DFT results

compound; case; method; remark; solute-to-nearest-Ru distance for the Ta solute [Å]; solute-to-nearest-Al distance for the Ta solute [Å]; net atomic charge of the Ta solute (Bader) [e]; atomic volume of the Ta solute (Voronoi) [Å³]
Ru-site Ta at the coincidence interface of RuAl(110) on O-terminated α-quartz SiO2(0001); most favorable segregation site, 1 solute per 1.26 nm², supercell with 10:6 surface cells, rotation angle 0°, in-plane strains in SiO2 of 1.1% and -1%; r2SCAN meta-GGA; "an idealized interface, with no sites tried inside the SiO2; the partner has distorted; may not be fully relaxed; the host has moments that may be an artifact; the interface was relaxed in a higher electronic state"; 2.48; 2.95; 1.38; 15.0